According to DD-PBE0 on HSE06 geometries, the Al_C-C_i associate in diamond (carbon) (charge 0, spin 1/2, about C1 symmetry, nucleus: Al with 5 C at 1.79 to 2.24 Å, part of the defect, 4.11 Å from the atom with the most spin) has a quadrupole coupling constant CQ(²⁷Al) of 26.2 MHz and a local spin population from Voronoi analysis of 0.004 electrons.
According to PBEsol on HSE06 geometries, the Hf_Al-Si_Al associate in wurtzite aluminum nitride (charge -1, spin 1/2, about Cs symmetry, nucleus: Al with 4 N at 1.86 to 1.89 Å, 3.36 Å from the atom with the most spin, mean of 2 alike) has a quadrupole coupling constant CQ(²⁷Al) of -1.95 MHz and a local spin population from Voronoi analysis of 0.008 electrons.
At the DD-PBE0 on HSE06 geometries level, the Zr_Al-H_i associate in alpha-alumina (R-3c, rhombohedral) (charge -1, spin 1/2, about C1 symmetry, nucleus: Al with 6 O at 1.83 to 1.98 Å, 3.66 Å from the atom with the most spin) shows a quadrupole coupling constant CQ(²⁷Al) of -3.20 MHz and a local spin population from Voronoi analysis of 0.002 electrons.